compound  system  method  d_NN(O–Ga) at q = +1 [angstrom]  O dopant offset from the lattice site at q = +1 [angstrom]  d_NN(O–Ga) at q = 0 [angstrom]  O dopant offset from the lattice site at q = 0 [angstrom]  d_NN(O–Ga) at q = -1 [angstrom]  O dopant offset from the lattice site at q = -1 [angstrom]
GaAs  O dopant on an As site  DD-RSH-CAM  2.00  0.48  1.97  0.49  1.94  0.79